| Formula | Symmetry | System | Method | Remark | Result |
|---|---|---|---|---|---|
| β-Si3N4 | P63/m | Pt incorporated on the Si sublattice, net spin 1 μB at charge -1 and 0 μB at charge -2 | HISS | the spin is unsure; from an extrapolated curve; such barriers missed their lab check, and real ones can be far lower | classical capture barrier from the configuration-coordinate curves (electron capture at charge -1) 2.21 eV; classical capture barrier from the configuration-coordinate curves (hole capture at charge -2) 2.01 eV |
| HfO2 | Pca21 | Lu incorporated on the Hf sublattice, net spin 1 μB at charge 0 and 0 μB at charge -1 | HSE06 hybrid DFT | the same atoms are lower as another defect; such barriers missed their lab check, and real ones can be far lower | classical capture barrier from the configuration-coordinate curves (electron capture at charge 0) 2.13 eV |